Simulation summary

| Formula | Symmetry | Case | Functional | Result |
|---|---|---|---|---|
| Ba6Y2PtRu3O18 | P3m1 | - | r²SCAN and HSE06 | static ε_r 24.3 |
| SiC | P63mc | at 300 K | DFT-r2SCAN | frequency ω at which the normalized cumulative κ_L of 100 nm grains reaches 50% 300 1/cm; frequency ω at which the normalized cumulative κ_L of 100 nm grains reaches 90% 458 1/cm |